First-principles data

Within r2SCAN, Ta5Mn (Cmmm) is found to have a 5d-projected electron count per Ta site in the occupied bands of 4.1, a band center ε_5d − EF of occupied Ta states of -1.89 eV, a 3d-projected electron count per Mn site in the occupied bands of 5.7 and a band center ε_3d − EF of occupied Mn states of -2.27 eV.
Within r2SCAN, Sc2CoAs (P21/m) is found to have a 3d-projected electron count per Sc site in the occupied bands of 1.9, a band center ε_3d − EF of occupied Sc states of -1.98 eV, a 3d-projected electron count per Co site in the occupied bands of 8.0, a band center ε_3d − EF of occupied Co states of -1.56 eV, a 4s-projected electron count per As site in the occupied bands of 1.6 and a band center ε_4s − EF of occupied As states of -11.81 eV.
Hf4Nb2In3C3 (C2/c) was studied in r2SCAN, where its 5p-projected electron count per In site in the occupied bands equals 2.2, its band center ε_5p − EF of occupied In states equals -2.91 eV, its 2p-projected electron count per C site in the occupied bands equals 3.2 and its band center ε_2p − EF of occupied C states equals -4.10 eV.
CuTi2O2(PO4)2 (P21/c) was studied in r2SCAN+U, where its 2p-projected electron count per O site in the occupied bands equals 5.0 and its DOS-weighted average of E − E_VBM over occupied O 2p states equals -2.93 eV.
CsK2Pb2Br7 (Imm2) was studied in r2SCAN+rVV10, where its 5p-projected electron count per Cs site in the occupied bands equals 6.0, its DOS-weighted average of E − E_VBM over occupied Cs 5p states equals -7.46 eV, its 3p-projected electron count per K site in the occupied bands equals 6.0, its DOS-weighted average of E − E_VBM over occupied K 3p states equals -12.40 eV, its 6s-projected electron count per Pb site in the occupied bands equals 2.0 and its DOS-weighted average of E − E_VBM over occupied Pb 6s states equals -6.78 eV.
Within r2SCAN+rVV10, Sr2Au2BiSb (P-6m2) is found to have a 5d-projected electron count per Au site in the occupied bands of 9.8, a band center ε_5d − EF of occupied Au states of -5.18 eV, a 6s-projected electron count per Bi site in the occupied bands of 1.8, a band center ε_6s − EF of occupied Bi states of -11.67 eV, a 6p-projected electron count per Bi site in the occupied bands of 4.4 and a band center ε_6p − EF of occupied Bi states of -2.96 eV.
Within r2SCAN, ErCoGa (Pnma) is found to have a 4p-projected electron count per Ga site in the occupied bands of 2.5 and a band center ε_4p − EF of occupied Ga states of -2.48 eV.
Within r2SCAN, EuGa3(BO3)4 (C2) is found to have a 5d-projected electron count per Eu site in the occupied bands of 1.0, a DOS-weighted average of E − E_VBM over occupied Eu 5d states of -3.29 eV, a 4f-projected electron count per Eu site in the occupied bands of 6.2, a DOS-weighted average of E − E_VBM over occupied Eu 4f states of -1.07 eV, a 4s-projected electron count per Ga site in the occupied bands of 0.5 and a DOS-weighted average of E − E_VBM over occupied Ga 4s states of -6.77 eV.